## Mg3V2O8 [P4_332, cubic], ion: Cu, by: interstitial, directions: 1
r²SCAN+U (on a learned potential's structures, which DFT didn't relax again where its forces were small, with any size correction from that potential's own relaxations) results
Em (Cu_i, lowest-barrier path): 2.45 eV

## Er3Zn4Si4 [P-6m2, hexagonal]
r2SCAN results
remark: 4f moments left out
magnetization M: 0.00 μ_B/atom

## Ac3Pb4 (001) surface [Cmcm, orthorhombic]
r²SCAN+rVV10 results
surface formation energy: 0.79 J m⁻²

## Gd4Ti3O12 [P2_1/c, monoclinic]
r2SCAN results
compression modulus: 152 GPa

## RbCuTe (001) surface [P4/nmm, tetragonal]
HSE06, as a correction to r²SCAN+rVV10 results
ionisation energy calculated with HSE06: 1.88 eV
HSE06 electron affinity of the most stable surface: 0.33 eV

## Mg2ZnO3 [Cmcm, orthorhombic]
HSE06 results
calculated lowest direct bandgap: 5.24 eV
ρ: 4.75 g/cm3
energy relative to the most stable decomposition products: 40 meV per atom

## CrB-type HfAl (061) surface
r2SCAN results
work function: 4.42 eV

## FeNiB [Fmmm, orthorhombic]
r2SCAN results
average volume per atom: 8.9 A^3/atom

## Tl3NdSe3 [P21/m], (001) surface
r²SCAN+rVV10 results
remark: 4f levels left out
ionization potential: 4.71 eV

## GaTeCl [Pnnm, orthorhombic]
HSE06 results
calculated lowest direct bandgap: 3.16 eV

## CuAlSi2N4 [Pc, monoclinic]
DD-r²SCANH with spin-orbit coupling results
Eg^dir − Eg (DD-r2SCANH): 0.11 eV

## NiGeTeO6 [P312, trigonal]
HSE06 results
calculated electronic band gap: 4.21 eV

## AuI [P3221]
r2SCAN results
modulus of elasticity in shear: 3 GPa
modulus of elasticity in tension: 8 GPa

## OsGa2 (311) surface [Fddd, orthorhombic]
r²SCAN+rVV10 results
surface formation energy: 2.07 J m⁻²

## Sr2Nb4O7 [I4/mmm, tetragonal]
r2SCAN results
surface energy of the most stable facet and termination: 0.94 J m⁻²

## Li2SrGeTe4 (211) surface [I-42m, tetragonal]
r²SCAN+rVV10 results
surface formation energy: 0.46 J m⁻²

## LaGdUO6 [C2/m, monoclinic]
r2SCAN results
modulus of elasticity in shear: 68 GPa
modulus of elasticity in tension: 180 GPa

## Na2BaCuGaSi3 [Pmn21]
r2SCAN results
ρ: 3.52 g/cm3
energy relative to the most stable decomposition products: 26 meV per atom
cohesive energy: 3.36 eV atom⁻¹

## W9InAs2 [P4/mmm, tetragonal]
a learned potential, on a structure that the potential relaxed and DFT didn't results
MLIP-relaxed volume (no DFT relaxation): 16.77 A^3/atom
E_f (MLIP energy and geometry, not DFT-relaxed): 0.042 eV atom⁻¹
MLIP energy above competing phases (MLIP-relaxed structure, no DFT relaxation): 116 meV per atom

## SnMoO4F2 (001) surface [P-1, triclinic]
r²SCAN+rVV10 results
semilocal ionisation potential IP = E_vac − EV: 9.77 eV
semi-local DFT electron affinity (EA): 6.22 eV

## ZrGa3 [Pm-3m, cubic], H(i)
revTPSS results
change in total magnetization of the cell upon insertion of one H atom: 0.00 μ_B

## Y9ON6F5 [Cm, monoclinic]
r2SCAN results
magnetization M: 0.00 μ_B/atom

## IrTa7Nb7ReO40 [Cm], (101) surface
r2SCAN results
remark: may be polar
surface formation energy: 0.73 J m⁻²

## Heusler Co2FeGe [Fm-3m, cubic]
r2SCAN results
magnetization M: 1.50 μ_B/atom
experiment: saturation moment per atom 1.39 μB (at 4.2 or 5 K)

## Sc6B8NF [P3m1, trigonal]
PBEsol results
calculated electronic band gap: 0.00 eV

## Zn3Al [P6_3/mmc, hexagonal]
r²SCAN+rVV10 results
ρ: 6.23 g/cm3
energy relative to the most stable decomposition products: 71 meV per atom
cohesive energy: 2.13 eV atom⁻¹
D(EF): 0.29 per eV per atom

## In2ZrSe2 [P-3m1, trigonal]
r²SCAN+rVV10 results
calculated electronic band gap: 0.00 eV

## La2BC [C2/m]
r2SCAN results
ρ: 5.21 g/cm3
cohesive energy: 5.80 eV atom⁻¹
D(EF): 0.596 per eV per atom

## Ba2Ag5Ga3 [P-4m2, tetragonal]
r2SCAN results
compression modulus: 54 GPa

## Ni3Sn-type La3Al [P6_3/mmc, hexagonal]
r2SCAN results
ρ: 5.95 g/cm3
energy relative to the most stable decomposition products: -25 meV per atom
cohesive energy: 4.11 eV atom⁻¹
D(EF): 1.16 per eV per atom
experiment: density 5.971 g/cm³ (hexagonal, X-ray density)

## CuSb2Te [P-3m1, trigonal]
r²SCAN+D4 results
ρ: 6.61 g/cm3
energy relative to the most stable decomposition products: 30 meV per atom
D(EF): 0.54 per eV per atom

## MoAs23Te24Se24 [P1, triclinic]
r²SCAN+rVV10 results
ρ: 5.45 g/cm3
energy relative to the most stable decomposition products: 61 meV per atom
cohesive energy: 2.84 eV atom⁻¹
D(EF): 0.00 per eV per atom